When orthorhombic GaInPSb (space group Pmm2) (+1.2% biaxial strain parallel to (100)) is calculated with SevenNet-l3i5+D3(BJ) (machine-learned potential), the lowest zone-center optical phonon frequency (negative if imaginary) is 72.96 cm⁻¹. We ran DFT-LDA on Al2TeSe (space group R3m) and found that its lowest zone-center optical phonon frequency (negative if imaginary) is 55.65 cm⁻¹. We ran optB88-vdW on γ-indium monoselenide (space group R3m) (uniaxially strained by +2% along [0001]) and found that its lowest zone-center optical phonon frequency (negative if imaginary) is 41.75 cm⁻¹. When orthorhombic GeSb2SeTe3 (space group Imm2) is calculated with PET-OMAD-S (machine-learned potential), the lowest zone-center optical phonon frequency (negative if imaginary) is -103.3 cm⁻¹. We ran PET-OMAD-S (machine-learned potential) on tetragonal P2Se (space group I4_1/amd) and found that its lowest zone-center optical phonon frequency (negative if imaginary) is -39.51 cm⁻¹. When orthorhombic bismuth antimonate (space group Cmmm) is calculated with DFT (r2SCAN), the lowest zone-center optical phonon frequency (negative if imaginary) is 72.58 cm⁻¹. We ran PET-OMat-S (machine-learned potential) on Ru4C3Si (space group R3) and found that its lowest zone-center optical phonon frequency (negative if imaginary) is 109.6 cm⁻¹. When WC-type NbN (space group P-6m2) is calculated with DFT (r2SCAN), the lowest zone-center optical phonon frequency (negative if imaginary) is 519.3 cm⁻¹.